Computed values

compound & system & functional & remark & result \\
\hline
a bilayer of GaSe-type GaInTe2 (Te-In-Ga-Te from the bottom) on GaSe-type GaInTe2 (Te-Ga-In-Te from the bottom) in AbbA AccA stacking & sites lettered from the bottom, anions in capitals & r2SCAN+rVV10 & not checked against measurements & ΔE relative to AbbA BaaB stacking 87.01 meV per unit cell; perpendicular distance between facing atomic planes of neighbouring layers 4.220 Å \\
a bilayer of GaSe-type In2SeTe (Te-In-In-Se from the bottom) on GaSe-type In2SeTe (Se-In-In-Te from the bottom) with its upper layer shifted 5/6 of the cell's long diagonal from AbbA AccA stacking & sites lettered from the bottom, anions in capitals, AbbA BaaB is at 1/3 & r2SCAN+rVV10 & not checked against measurements & ΔE relative to AbbA BaaB stacking 59.86 meV per unit cell; perpendicular distance between facing atomic planes of neighbouring layers 3.883 Å \\
a bilayer of GaSe-type GaInSe2 (Se-In-Ga-Se from the bottom) on GaSe-type GaInSe2 (Se-Ga-In-Se from the bottom) in AbbA CbbC stacking & sites lettered from the bottom, anions in capitals & rev-vdW-DF2 & not checked against measurements; sensitive to the choice of valence shells & ΔE relative to AbbA BaaB stacking -1.70 meV per unit cell; perpendicular distance between facing atomic planes of neighbouring layers 3.050 Å \\
bilayer of GaSe-type GaInS2 (S-In-Ga-S from the bottom) on GaSe-type GaInS2 (S-Ga-In-S from the bottom) in AbbA CbbC stacking & stacking listed bottom to top, anions in uppercase & rev-vdW-DF2 & not checked against measurements & ΔE relative to AbbA BaaB stacking 1.16 meV per unit cell; perpendicular distance between facing atomic planes of neighbouring layers 2.984 Å; ω_shear (rigid layers) 14.9 cm^-1; rigid-layer breathing mode frequency 26.9 cm^-1 \\